Calculations on potassium pentafluoroantimonate(III) [Cmcm, No. 63] with r²SCAN shifted to the HSE06 gap yield a direct absorption onset at α = 1 μm⁻¹ of 6.23 eV, a calculated absorption onset relative to the band gap of 0.15 eV, a direct absorption onset at α = 10 μm⁻¹ of 6.26 eV, a direct absorption coefficient at 589 nm of 0.00 per μm and a limiting efficiency of a 0.5-micrometre-thick solar cell based on the direct absorption spectrum of 0.0 %.
With r²SCAN shifted to the HSE06 gap, we obtain for CsRb2Np3O12 [R-3m] a direct absorption onset at α = 1 μm⁻¹ of 3.27 eV, a calculated absorption onset relative to the band gap of 0.46 eV, a direct absorption onset at α = 10 μm⁻¹ of 3.32 eV, a direct absorption coefficient at 589 nm of 0.00 per μm and a limiting efficiency of a 0.5-micrometre-thick solar cell based on the direct absorption spectrum of 3.3 %.
Calculations on C<sub>20</sub>H<sub>16</sub>Cd<sub>2</sub>N<sub>10</sub>O<sub>16</sub> [P-1, No. 2] with r²SCAN+rVV10 shifted to the HSE06 gap yield a direct absorption onset at α = 1 μm⁻¹ of 3.06 eV, a calculated absorption onset relative to the band gap of 0.01 eV, a direct absorption onset at α = 10 μm⁻¹ of 3.06 eV, a direct absorption coefficient at 589 nm of 0.00 per μm and a limiting efficiency of a 0.5-micrometre-thick solar cell based on the direct absorption spectrum of 4.0 %.
Calculations on BeAl2O4 [Pnma] with r²SCAN shifted to the HSE06 gap yield a direct absorption onset at α = 1 μm⁻¹ of 8.37 eV, a calculated absorption onset relative to the band gap of 0.04 eV, a direct absorption onset at α = 10 μm⁻¹ of 8.94 eV, a direct absorption coefficient at 589 nm of 0.00 per μm and a limiting efficiency of a 0.5-micrometre-thick solar cell based on the direct absorption spectrum of 0.0 %.
With r²SCAN shifted to the HSE06 gap, we obtain for lanthanum oxynitrate [Pmmn, No. 59] a direct absorption onset at α = 1 μm⁻¹ of 4.67 eV, a calculated absorption onset relative to the band gap of 0.45 eV, a direct absorption onset at α = 10 μm⁻¹ of 4.80 eV, a direct absorption coefficient at 589 nm of 0.00 per μm and a limiting efficiency of a 0.5-micrometre-thick solar cell based on the direct absorption spectrum of 0.0 %.
Calculations on parakeldyshite (Na2ZrSi2O7) [P-1] with r²SCAN shifted to the HSE06 gap yield a direct absorption onset at α = 1 μm⁻¹ of 6.83 eV, a calculated absorption onset relative to the band gap of 0.32 eV, a direct absorption onset at α = 10 μm⁻¹ of 7.01 eV, a direct absorption coefficient at 589 nm of 0.00 per μm and a limiting efficiency of a 0.5-micrometre-thick solar cell based on the direct absorption spectrum of 0.0 %.
With r²SCAN shifted to the HSE06 gap, we obtain for Ti<sub>2</sub>LiNa<sub>3</sub>O<sub>6</sub> [C2/m, No. 12] a direct absorption onset at α = 1 μm⁻¹ of 5.05 eV, a calculated absorption onset relative to the band gap of 0.21 eV, a direct absorption onset at α = 10 μm⁻¹ of 5.12 eV, a direct absorption coefficient at 589 nm of 0.00 per μm and a limiting efficiency of a 0.5-micrometre-thick solar cell based on the direct absorption spectrum of 0.0 %.
With r²SCAN shifted to the HSE06 gap, we obtain for Sr2TeF2 [I4/mmm] a direct absorption onset at α = 1 μm⁻¹ of 3.49 eV, a calculated absorption onset relative to the band gap of 0.37 eV, a direct absorption onset at α = 10 μm⁻¹ of 3.98 eV, a direct absorption coefficient at 589 nm of 0.00 per μm and a limiting efficiency of a 0.5-micrometre-thick solar cell based on the direct absorption spectrum of 1.1 %.